Q: What does M06-SX give for ordered BaS₀.₂₅Se₀.₇₅ in #65?
A: The calculated E_gap is 2.97 eV.

Task: estimate the HISS result for ScRe5 in C2/m.
Answer: calculated E_gap 0.00 eV

Q: What does HISS give for Ag₇Cu in #12?
A: The calculated E_gap is 0.00 eV.

Q: What does rMS-RPBEl give for NScTi₂ in #194?
A: The calculated E_gap is 0.00 eV.

Task: estimate the evGW@r2SCAN result for F₅H₂NTe in #4.
Answer: calculated E_gap 8.12 eV

Q: What does AM05 give for F₆InPd in #2 (under uniaxial strain of +1.2% in the [100] direction)?
A: The calculated E_gap is 0.00 eV.

Q: What does r²SCAN give for CSc₂Sr₄ in #141 (at a pressure of 3 GPa)?
A: The calculated E_gap is 0.00 eV.

Q: What does HSE06+D3(BJ) give for C9H6FeO8 in P-1 (at 0.5 GPa)?
A: The calculated E_gap is 3.66 eV.

Task: estimate the HSE06 result for Co₃Cu₆TiZr₂ in #69 (biaxial ε∥ = +1.6%, (001) plane).
Answer: calculated E_gap 0.00 eV

Q: What does HSE06+D3(BJ) give for SnTeS4 in P2/m?
A: The calculated E_gap is 1.31 eV.

Q: What does N12-SX give for BGa₂InP₄ in #115?
A: The calculated E_gap is 1.33 eV.

Q: What does HSE06 give for BaO₉Sc₄Sr₂ in #166?
A: The calculated E_gap is 4.13 eV.

Q: What does mTASK give for ordered Mg₀.₂₅Cd₀.₅Zn₀.₂₅Te in #156?
A: The calculated E_gap is 2.35 eV.

Q: What does PBEsol+D3(BJ) give for C₁₀H₆Cl₂N₂S₂ in #2 (at a pressure of 4 GPa)?
A: The calculated E_gap is 2.19 eV.

Task: estimate the HISS result for MnAuNiAl in Pmmm (on the lattice of MnRhNiAl) (remark: doubtful: it relaxed to a cell whose proportions differ from the given one's by over 8%).
Answer: calculated E_gap 0.00 eV

Q: What does PBEsol give for AgIr₂Ru₄ in #44 (at a pressure of 2 GPa)?
A: The calculated E_gap is 0.00 eV.

Q: What does LDA give for AgSe₈Y₅ in #82 (shear strain of +3.38% between the [001] and [100] directions)?
A: The calculated E_gap is 1.48 eV.

Q: What does r2SCAN+D3(BJ) give for C2H12F6N6Ti in C2/m (at 4 GPa)?
A: The calculated E_gap is 2.75 eV.

Q: What does LDA give for Mn₃OsSi₄Y₂ in #115?
A: The calculated E_gap is 0.00 eV.

Q: What does r2SCAN+D3(BJ) give for S₂Y in #12 (at the lattice parameters of LuS₂)?
A: The calculated E_gap is 2.04 eV.

Task: estimate the r2SCAN+D3(BJ) result for C4H6N6O3 in C2/c (-2.4% biaxial strain in the (001) plane).
Answer: calculated E_gap 2.23 eV

Task: estimate the HSE06 result for CHf₄N₂ in #1.
Answer: calculated E_gap 0.00 eV

Task: estimate the MS1 result for C8H8Br4 in P21/c (+2.25% biaxial strain in the (001) plane).
Answer: calculated E_gap 3.95 eV

Q: What does DSH give for triclinic tetrathiafulvalene (C₆H₄S₄) (at a pressure of 1.5 GPa)?
A: The calculated E_gap is 3.38 eV.